Computed values

the reaction RhCl(PF3)* → RhCl* + PF3* on Rh(100)
functional: rev-vdW-DF2
remark: this method puts whole depositions too far uphill
reaction energy (each species adsorbed separately): -0.11 eV

Hf(NH3)Cl3*-to-Hf(HCl)(NH2)Cl2* step over the Hf/N-terminated HfN(100) facet
functional: optB88-vdW//rev-vdW-DF2
remark: this method puts whole depositions too far uphill
reaction energy (each species adsorbed separately): 1.62 eV

amorphous SiO2 slab terminated with OH at an areal density of 4.1 nm⁻², etch step (*O)3SiF + HCl(g) + NH3(g) → (*O)2SiClF + *OH + NH3(g) (HCl breaking the Si-O back bond, with NH3 as the proton's relay), at the Si that starts bonded to F at 1.58, O at 1.60, O at 1.61 and O at 1.63 Å, whose 1.63 Å bond breaks, 1.45 nm² cell
functional: RPBE//r²SCAN+rVV10
remark: not checked against measurements; one patch of a glass that a learned potential made; one site of one small amorphous model; the reference surface relaxed to a lower form; the surface is metastable, as it has a lower form
reaction energy (from the separated reactants to the separated products): -0.64 eV
reaction energy (from the separated reactants to the separated products, at the best site found): -0.76 eV
reaction energy (from the separated reactants to the adsorbed products, before desorption): -1.12 eV
desorption energy of the gaseous product: 0.48 eV

hydroxylated anatase TiO2(001), with 4.7 terminal OH per nm², reaction O-H* + TiBr4 → O-TiBr3* + HBr (first ligand exchange), 1.28 nm² cell
functional: HSE06-D3(BJ)//r²SCAN+rVV10
remark: not checked against measurements
reaction energy (from the separated reactants to the separated products): -0.27 eV
reaction energy (from the separated reactants to the separated products, at the best site found): -0.73 eV
reaction energy (from the separated reactants to the adsorbed products, before desorption): -0.43 eV
desorption energy of the gaseous product: 0.16 eV

the reaction SiCl2OCH(CH3)2* → SiClOCH(CH3)2* + Cl* on Si/Ti-terminated Ti5Si3(0001)
functional: optB88-vdW//rev-vdW-DF2
remark: not checked against measurements; the program warned about an electronic state
reaction energy (each species adsorbed separately): -1.39 eV

Ge(110) with one H on each top Ge atom, etch step (*Ge)(*GeH)2GeBr + Br(g) → (*GeH)2GeBr2 + *Ge• (Br• breaking the Ge-Ge back bond), 1.36 nm² cell
functional: r²SCAN+rVV10
remark: not checked against measurements; without the halogen atom's spin-orbit coupling
reaction energy (from the separated reactants to the product): -1.19 eV

(100) ScF3 at the fivefold site, ligand transfer F* + BCl3 → Cl* + BFCl2, which hands Cl to a top Sc atom (originally bonded to 5 F; already with 1 Cl in place of as many F), 1.62 nm² cell
functional: RPBE//r²SCAN+rVV10
remark: not checked against measurements; other bonds change too
reaction energy (from the separated reactants to the adsorbed products, before desorption): 0.87 eV

non-crystalline Si2N2O with functional groups at areal densities of 1.7 nm⁻² (NH2), 3.4 nm⁻² (OH) and 3.4 nm⁻² (NH), etch step (*NH)2(*O)SiF + HF(g) + NH3(g) → (*NH)2SiF2 + *OH + NH3(g) (HF breaking the Si-O back bond, with NH3 as the proton's relay), at the Si that starts bonded to F at 1.59, O at 1.64, N at 1.69 and N at 1.71 Å, whose 1.64 Å bond breaks, 1.18 nm² cell
functional: RPBE//r²SCAN+rVV10
remark: not checked against measurements; its edge-sharing tetrahedra may be unusually reactive; one patch of a glass that a learned potential made; one site of one small amorphous model; the surface is metastable, as it has a lower form
reaction energy (from the separated reactants to the separated products): -0.53 eV
reaction energy (from the separated reactants to the adsorbed products, before desorption): -0.26 eV
desorption energy of the gaseous product: -0.27 eV